Calculated properties

one adsorbed Ta atom on the bare (110) surface of InP
functional: r²SCAN+rVV10
remark: a lower site may have been missed
distance to the nearest P atom (at the easiest hop's saddle): 2.23 Å
height above the clean surface's outermost atom (at the easiest hop's saddle): 0.25 Å
Bader charge (at the easiest hop's saddle): 0.69 e
magnitude of its Hirshfeld spin moment (at the easiest hop's saddle): 0.83 μB